1. free-standing HfO2 slab (parent phase: monoclinic P21/c, orientation: (001), cation layers: 6), La,F co-doped 2×1 cell, 1 La on Hf and 1 F on O per 53 Å² cell, bare, dopants in the second cation layer: r2SCAN+rVV10 (remark: not checked against measurements; includes a lasting rearrangement of the host) solution energy of La taking up hexagonal La2O3 and HF and giving off monoclinic HfO2 and H2O -0.398 eV per La, vacuum-level offset of the doped film minus that of the undoped film (dopant-side face relative to the opposite face) 0.23 eV